near-interfacial Ge DB with three back bonds to Si in a stack of SiO$_2$ on strain-relaxed (001) Si$_{0.75}$Ge$_{0.25}$, 0.5 Å into the Si0.75Ge0.25 from interface 2, total charge 0, reaction: Ge• + H2O → Ge-OH + H by RPBE (remark: one path at one site in one model; the released atom ends up bonded, not free; the reactants have a lower arrangement; not checked against measurements) → E$_a$ (forward) 0.95 eV, ΔE$_{rxn}$ 0.38 eV
a C dangling bond (backed by three Si) near the interface of SiO2 on the polar faces of 4H-SiC (model 2), 0.8 Å into the 4H-SiC from interface 2, the C face, (000-1), of 4H-SiC against SiO2, total charge 0, reaction: C• + H2 → C-H + H by r2SCAN+rVV10 (remark: one path at one site in one model; the same calculation in HSE06 missed its lab check) → E$_a$ (forward) 0.03 eV, reverse barrier 0.22 eV, ΔE$_{rxn}$ -0.19 eV